{"compound": "Bi(01-12) covered by Sn(101), fit 4", "method": "r2SCAN+rVV10", "work of separation W_sep [J/m2]": 0.710, "shortest film–substrate distance [Å]": 3.04, "interfacial contact potential [eV]": 0.373}
{"compound": "CuGaSe2(110) covered by AlAs(110)", "method": "r2SCAN+rVV10", "work of separation W_sep [J/m2]": 1.52, "shortest film–substrate distance [Å]": 2.34, "interface dipole barrier [eV]": -0.0445}
{"compound": "Cccm SrGa2Te4(010) on Imma Ca3GeO(110)", "method": "r2SCAN+rVV10", "work of separation W_sep [J/m2]": 1.38, "shortest film–substrate distance [Å]": 2.98, "interface dipole barrier [eV]": 0.250}
{"compound": "Ge(100) covered by SiC(110) [F-43m]", "method": "r2SCAN+rVV10", "work of separation W_sep [J/m2]": 2.28, "shortest film–substrate distance [Å]": 2.01, "interface dipole barrier [eV]": 0.538}
{"compound": "BaSnO3(100) covered by SrTe(100)", "method": "r2SCAN+rVV10", "work of separation W_sep [J/m2]": 0.890, "shortest film–substrate distance [Å]": 2.52, "interface dipole barrier [eV]": -0.0308}
{"compound": "PtSi(101) covered by Mo2B(101)", "method": "r2SCAN+rVV10", "work of separation W_sep [J/m2]": 4.07, "shortest film–substrate distance [Å]": 1.99, "interfacial contact potential [eV]": -0.980}
{"compound": "Fm-3m Na2Se(111) on Fm-3m ZrO2(111)", "method": "r2SCAN+rVV10", "work of separation W_sep [J/m2]": 0.308, "shortest film–substrate distance [Å]": 2.45, "interface dipole barrier [eV]": -0.374}
{"compound": "Pm-3m ZrIr3(100) on Fm-3m MgO(100)", "method": "r2SCAN+rVV10", "remark": "this method failed a lab check: work of separation", "work of separation W_sep [J/m2]": 1.17}
{"compound": "Pm-3m TmAu(110) on Fd-3m Ge(110)", "method": "r2SCAN+rVV10", "remark": "this method failed a lab check: work of separation", "work of separation W_sep [J/m2]": 2.26}
{"compound": "Y2C(0001) covered by Pt5Se4(001)", "method": "r2SCAN+rVV10", "work of separation W_sep [J/m2]": 2.87, "shortest film–substrate distance [Å]": 2.71, "interfacial contact potential [eV]": 1.40}
{"compound": "Ba3Nb2O8(01-12) covered by XeF2(101)", "method": "r2SCAN+rVV10", "work of separation W_sep [J/m2]": 0.321, "shortest film–substrate distance [Å]": 2.75, "interface dipole barrier [eV]": 0.193}
{"compound": "Cu(111) covered by WB2(0001)", "method": "r2SCAN+rVV10", "work of separation W_sep [J/m2]": 4.16, "shortest film–substrate distance [Å]": 2.52, "interfacial contact potential [eV]": 0.0268}
{"compound": "interface between Pb(001) and ZnTiO3(10−14)", "method": "r2SCAN+rVV10", "remark": "this method failed a lab check: a work of adhesion's change between two substrates", "work of separation W_sep [J/m2]": 0.450, "metal–substrate work of adhesion Wa (not exceeding 2σ_metal) [J/m2]": 0.451, "Young contact angle θY [°]": 91.8}
{"compound": "P4mm BaTiO3(110) on Fm-3m CaO(100)", "method": "r2SCAN+rVV10", "work of separation W_sep [J/m2]": 0.710, "shortest film–substrate distance [Å]": 2.27, "interface dipole barrier [eV]": 0.563}
{"compound": "AlF3(10-14) covered by LaBi(100)", "method": "r2SCAN+rVV10", "remark": "this method failed a lab check: work of separation", "work of separation W_sep [J/m2]": 0.721}
{"compound": "R-3m NaScO2(0001) on P63/mmc WS2(0001)", "method": "r2SCAN+rVV10", "work of separation W_sep [J/m2]": 0.383, "shortest film–substrate distance [Å]": 2.97, "interface dipole barrier [eV]": -2.01}
{"compound": "Pmmn Ag3Sn(100) on Fm-3m Cu(100), fit 4", "method": "r2SCAN+rVV10", "work of separation W_sep [J/m2]": 2.47, "shortest film–substrate distance [Å]": 2.63, "interfacial contact potential [eV]": -0.0920}
{"compound": "F-43m SiGe(110) on F-43m AlAs(110)", "method": "r2SCAN+rVV10", "work of separation W_sep [J/m2]": 2.30, "shortest film–substrate distance [Å]": 2.40, "interface dipole barrier [eV]": 0.424}
{"compound": "Sb2TeSe2(0001) covered by ZrSiSe(001)", "method": "r2SCAN+rVV10", "remark": "this method failed a lab check: work of separation", "work of separation W_sep [J/m2]": 0.339}
{"compound": "P-421m BaTe3(100) on R-3m RbPrSe2(0001)", "method": "r2SCAN+rVV10", "work of separation W_sep [J/m2]": 0.376, "shortest film–substrate distance [Å]": 3.20, "interface dipole barrier [eV]": 2.83}
{"compound": "KMgF3(110) covered by Se(10-10)", "method": "r2SCAN+rVV10", "work of separation W_sep [J/m2]": 0.218, "shortest film–substrate distance [Å]": 2.71, "interface dipole barrier [eV]": 0.00426}
{"compound": "rhombohedral Al2O3(01-12) covered by CaMg2N2(10-11), fit 2", "method": "r2SCAN+rVV10", "work of separation W_sep [J/m2]": 1.60, "shortest film–substrate distance [Å]": 1.91, "interface dipole barrier [eV]": -1.51}
{"compound": "CaSe(100) covered by RbHoSe2(0001)", "method": "r2SCAN+rVV10", "work of separation W_sep [J/m2]": 0.162, "shortest film–substrate distance [Å]": 3.64, "interface dipole barrier [eV]": -0.752}
{"compound": "Cu2GeS3(010) covered by YIr2(110)", "method": "r2SCAN+rVV10", "remark": "this method failed a lab check: work of separation", "work of separation W_sep [J/m2]": 2.56}